Simulation summary

LAK ΔSCF on r2SCAN geometries predicts that an In atom (neighbours O at 2.06, 2.11, 2.11, 2.17 and 2.36 Å; nearest metal Zn at 3.01 Å) in a-InGaZnO₄ at a low density of 5.24 g/cm³ (quenched structure 3, no defects) (remark: not checked against measurements; a learned potential made the glass) has an In 3d BE shift vs. mean In BE of the defect-free film of -0.19 eV.